DFT results

formula, symmetry, case, theory, remark, substitutional energy [eV]
PtSnS, P213, "N_S, 1 of 8 replaced", PET-OMat-S (machine-learned potential), -, 3.12
WSSe, P3m1, "P substituting for Se (site 1 of 4), 1 in 12", PET-OMat-S+D3(BJ) (machine-learned potential), -, 0.82
rutile hafnium(IV) oxide, -, "N_O, 1 of 16 replaced", PBE+rVV10L, doubtful: it includes the strain energy of another functional's geometry, 5.39
Hf3TaNb2N6, P3m1, "vanadium replacing Hf (site 1 of 3), 1 of 12 replaced", LDA, -, 1.52